Task: estimate the PET-OMAD-S (machine-learned potential) result for LaYAl4 (I-4m2).
Answer: ΔE_mix vs. Fd3̄m YAl₂ and Fd3̄m LaAl₂ 28.35 meV per atom